DFT results

| Crystal | Symmetry | Method | ΔEf [eV/atom] |
|---|---|---|---|
| NiW2O7 | C2/m | r²SCAN+U+rVV10 | -1.76 |
| WNi3Cu2 | C2/m, monoclinic | r²SCAN | -0.03 |
| CuFeVSe4 | Imma, orthorhombic | r²SCAN+rVV10 | -0.54 |
| ZnFeO2 | Pna21, orthorhombic | r²SCANh | -1.52 |
| BaSrCu2S3 | P21, monoclinic | r²SCAN | -1.43 |
| ScAlCO | P63mc, hexagonal | r²SCAN | -1.93 |
| Nb7Ge3 | P63mc | r²SCAN | -0.33 |
| K2SiC23N(PF6)F6 | P1, triclinic | r²SCAN+rVV10 | -1.25 |